Computed values

tetragonal Hf2MoTl [P4/mmm] was studied in PBEsol, where its formation energy from the elements equals -0.12 eV/atom.

Within HSEsol, Hg16CdBe15Te32 [I-4] is found to have a net magnetic moment μ of 0.00 μB per atom.